First-principles data

Ca2CdAs2 (#36) / DFT (r2SCAN) / modulus of elasticity in shear: 30 GPa / Young modulus: 74 GPa